compound; case; functional; remark; adsorption energy relative to that on the clean surface (positive = destabilized) [eV]
HCOOH on CH3C/Rh(111) at a precoverage of 4.0 CH3C/nm²; A = 1.01 nm²; rev-vdW-DF2; "this method missed its lab check on clean surfaces; an adsorbed state may be short-lived"; 0.00
MoI adsorbed on the Mo(110) surface precovered with 8.0 × 10^14 O atoms/cm²; A = 1.12 nm²; RPBE//rev-vdW-DF2; "the same calculation in rev-vdW-DF2 missed its lab check on clean surfaces; the layer rearranges into a higher form than its reference, and a lower one may exist; an adsorbed state may be short-lived"; 0.99